formula; space group; system; functional; QTAIM charge of the S atom with the defect in the +1 charge state [e]
Ga3AlP4; P-43m; S_P center, ordered alloy; r2SCAN; -1.15